Simulation summary

Within r²SCAN molecular dynamics, the recoil ejection of GeF from the surface of initially clean Ge(100)-p(2×2) (asymmetric dimers) with 3.1 F/nm² added (1.28 nm² cell, 0 K, one simulation of a 5.666 eV kick along the outward normal to the whole GeF unit, which is anchored by 3 Ge-Ge bonds and whose Ge sits 1.67 Å below the top atom) is found to have a magnetic moment enclosed by the atom-centred spheres of the GeF at a simulation time of 174.07 fs of 0.24 μ_B and a magnetic moment enclosed by the atom-centred spheres of the GeF at a simulation time of 219.84 fs of 0.31 μ_B.